DFT results

Q: What does DFT (r2SCAN) give for rhombohedral InSbO3 (R3m) (at 4.5 GPa)?
A: The computed band gap is 3.88 eV.

Task: estimate the PET-OMat-S (machine-learned potential) result for CuInSn (R-3m).
Answer: lowest optical phonon at the zone centre (negative if imaginary) 51.30 cm⁻¹